Computed values

BaFeP in P4/nmm, No. 129 by DFT-HSE06 → D(E) averaged from about 0.4 eV below to about 0.4 eV above EF 0.543 states/eV per atom
WMoRuRh in Pmmm, neutral Mo-on-Rh antisite, 32-atom cell by DFT-r2SCAN → average outward displacement of the defect's nearest neighbors 0.025 Å, maximum atomic displacement in the host lattice 0.047 Å
MgLa₂HfO₆ in R3̄, No. 148 by DFT-r2SCAN → E_f -3.62 eV atom⁻¹
Y2NiF8 in C2/m, (110) surface, 5.5 Å film by HSE03 → E_vac − E_CBM 1.82 eV
MgNbOsGa (110) in F4̄3m, No. 216, 15.5 Å thick by MS1 (remark: doubtful: it includes the strain energy of another functional's geometry) → surface energy per unit area 2.05 J/m2
CrFe₂Rh₃ (010) in Cmmm, No. 65, 16.8 Å thick by DFT-PBEsol (remark: doubtful) → magnetic moment 0.73 Bohr magnetons per atom
AuBi (110) in Fm3̄m, No. 225, 14.4 Å thick by r2SCAN+SOC → D(E) averaged from about 0.2 eV below to about 0.2 eV above EF 0.496 states/eV per atom
W₄Ni₃ in P1, No. 1, Ti replacing W (site 2 of 4), 1-in-16 replacement by DFT-HSE06 → substitution energy -0.73 eV
La₂NiGa₁₀ (101) in I4/mmm, No. 139, 4.2 Å thick by PET-OMat-S (machine-learned potential) → surface energy per unit area 0.83 J/m2
Ba₂CuN₂ in I4/mmm, No. 139 by DFT-HSE06 → theoretical bandgap 0.00 eV
Mn₃SnN in Pm3̄m, No. 221, C replacing N, 1-in-7 replacement by DFT-HSE06 → total magnetization of the cell 68.28 μB, highest spin magnetic moment among all atomic sites 3.077 μB
Fe₂Ni₅ (100) in C2/m, No. 12, 5.0 Å thick by DFT-r2SCAN → magnetic moment 1.41 Bohr magnetons per atom
IrRhPd (101̄0) in P3̄m1, No. 164, 9.4 Å thick by HSE03 (remark: doubtful: it includes the strain energy of another functional's geometry) → surface energy per unit area 2.31 J/m2
Ba₂AgZn₄Ge₃ in P4̄m2, No. 115, In replacing Ag, 1-in-4 replacement by HSEsol → D(E) averaged from about 0.4 eV below to about 0.4 eV above EF 0.241 states/eV per atom
K₄ZnSb₂ (112̄0) in R3̄m, No. 166, 11.9 Å thick by DFT-PBEsol → theoretical direct band gap 0.746 eV
SrAuAs (112̄0) in P6̄m2, No. 187, 8.8 Å thick by HSE12s → theoretical bandgap 0.33 eV
SnSTe in I41md by LAK → D(E) averaged from about 0.4 eV below to about 0.4 eV above EF 0.279 states/eV per atom
Ba₄PdAu (001) in C2/c, No. 15, 9.5 Å thick by DFT-HSE06 (remark: doubtful: it includes the strain energy of another functional's geometry) → surface energy per unit area 0.30 J/m2
ilmenite-type calcium stannate (101̄1), 4.5 Å thick by TM (remark: doubtful: it includes the strain energy of another functional's geometry) → surface energy per unit area 1.06 J/m2
Mg₄NiO₅ (100) in C2/m, No. 12, 17.1 Å thick by DFT-r2SCAN → surface energy per unit area 3.43 J/m2
HfSnPt₂Se₈ in P2/m, No. 10 by DFT-HSE06 → theoretical widest gap in the density of states around EF 0.818 eV, theoretical E_LUMO − E_HOMO 0.818 eV
Mg₂TiSiN₄ in Pmn2₁, No. 31, O replacing N (site 1 of 3), 1-in-16 replacement by DFT-r2SCAN → total magnetization of the cell 1 μB, highest spin magnetic moment among all atomic sites 0.621 μB
Y₄Rh₂Au, slab cut parallel to the (101̄1) plane, with a thickness of about 12 Å, orientation given in the ordered crystal's own axes by DFT-r2SCAN → D(E) averaged from about 0.2 eV below to about 0.2 eV above EF 0.743 states/eV per atom
Zn3Ga2Si3N8 in Cmm2, In substituting for Zn (4-fold site), 1 in 6 by DFT-r2SCAN → a-axis length 6.245 Å, b-axis length 6.217 Å, length of lattice vector c 9.023 Å, average distance from the dopant site to its 4 nearest neighbors 2.126 Å, relative variation of the volume per atom 2.134 %
MgTi in P4/nmm, (101) surface, 8.2 Å film by DFT-r2SCAN → surface energy per unit area 1.48 J/m2
MoSTe, W substituting for Mo (8-fold site) in a sheet, 1 in 12 by DFT-HSE06 → ionisation energy 5.54 eV
Sc₂MoGa₅ in I4mm, No. 107, neutral Sc vacancy, relative to the pure elements, supercell of 32 atoms by DFT-HSE06 (remark: doubtful: it includes the strain energy of another functional's geometry) → E_f 1.78 eV
In3Ga4AlN8 in P3m1, neutral Ga vacancy (site 4 of 4), 48-atom cell by r2SCAN50 (remark: doubtful) → theoretical widest gap in the density of states around EF 2.428 eV, theoretical E_LUMO − E_HOMO 2.428 eV
chalcopyrite magnesium germanium phosphide by r2SCAN+rVV10 → theoretical widest gap in the density of states around EF 1.682 eV, theoretical E_LUMO − E_HOMO 1.682 eV; vs experiment: MgGeP2 (sphalerite, F-43m): band gap 2.0 eV
Y₂Pd₂Au (100) in P4/mbm, No. 127, 7.4 Å thick by DFT-HSE06 (remark: doubtful) → D(E) averaged from about 0.2 eV below to about 0.2 eV above EF 0.356 states/eV per atom
CoPt₃, slab cut parallel to the (111) plane, roughly 11 Å in thickness, outermost Co sites occupied by Ti by DFT-HSE06 → D(E) averaged from about 0.2 eV below to about 0.2 eV above EF 0.559 states/eV per atom, spin polarisation in the vicinity of the Fermi level 13.31 %, highest spin magnetic moment among all atomic sites 2.533 μB
Mn₂CoSb in F4̄3m, No. 216, neutral Co-on-Mn antisite defect (next to 4 Mn and 4 Sb), supercell size: 32 atoms by BEEF-vdW (remark: doubtful) → D(E) averaged from about 0.4 eV below to about 0.4 eV above EF 0.777 states/eV per atom, spin polarisation in the vicinity of the Fermi level 58.25 %, total magnetization of the cell 34 μB, highest spin magnetic moment among all atomic sites 3.228 μB